{"formula": "cubic Mn3ZnCu2O8", "sg": "No. 212", "xc": "HSE06+D3", "formation enthalpy [eV atom⁻¹]": -1.39}
{"formula": "CrMn2Co3B3", "sg": "Pmma", "xc": "r2SCAN", "volume per atom [A^3/atom]": 9.2}
{"formula": "monoclinic Ga2SiTe5", "sg": "No. 9", "xc": "r2SCAN+rVV10", "formation enthalpy [eV atom⁻¹]": -0.26}
{"formula": "triclinic AlSc3YLa3O12", "sg": "No. 1", "xc": "HSE06", "calculated band gap [eV]": 6.01}
{"formula": "trigonal ReCr3O8", "sg": "No. 164", "xc": "r2SCAN", "volume per atom [A^3/atom]": 10.0}
{"formula": "monoclinic LaF", "sg": "No. 14", "xc": "r2SCAN", "crystal density [g/cm³]": 5.80, "energy above the lowest-energy combination of other phases [meV per atom]": 42, "cohesion energy [eV atom⁻¹]": 5.37, "electronic DOS g(EF) [per eV per atom]": 0.36}
{"formula": "cubic Cs2O", "sg": "No. 225", "xc": "r2SCAN", "magnetic moment [μB per atom]": 0.00}
{"formula": "monoclinic VMg2O3", "sg": "No. 8", "xc": "r2SCAN+U", "volume per atom [A^3/atom]": 9.6}
{"formula": "tetragonal RuGa5O4", "sg": "No. 123", "xc": "r2SCAN", "crystal density [g/cm³]": 6.57, "energy above the lowest-energy combination of other phases [meV per atom]": 398, "cohesion energy [eV atom⁻¹]": 4.32}
{"formula": "RbCuO", "sg": "Cmcm", "case": "no spin", "xc": "r2SCAN+U", "calculated direct band gap [eV]": 1.28}
{"formula": "trigonal Gd4O5", "sg": "No. 164", "xc": "r2SCAN", "remark": "the magnetic order is undecided", "largest atom-resolved magnetic moment [μ_B]": 7.60, "magnetization [T]": 0.00, "abs(P(EF)) [%]": 0.00, "energy by which FM order is favored over the best competing order [meV per magnetic atom]": -5}
{"formula": "rhombohedral CuFe2Zr", "sg": "No. 166", "xc": "r2SCAN", "magnetic moment [μB per atom]": 0.00}
{"formula": "(102) orthorhombic SnZnSb2 surface", "sg": "No. 51", "xc": "r2SCAN+rVV10", "work function φ [eV]": 4.93}
{"formula": "tetragonal Ni4Sr8O15", "sg": "No. 115", "xc": "r2SCAN", "volume per atom [A^3/atom]": 13.2}
{"formula": "orthorhombic MoO2F2", "sg": "No. 31", "case": "no spin", "xc": "r2SCAN+rVV10", "crystal density [g/cm³]": 3.03, "cohesion energy [eV atom⁻¹]": 5.08, "measured": "MoO2F2 (phase not stated): density = 3.494 g/cm³ (298 K)"}
{"formula": "tetragonal Nb2TiO6", "sg": "No. 136", "xc": "r2SCAN+U+rVV10", "formation enthalpy [eV atom⁻¹]": -2.99}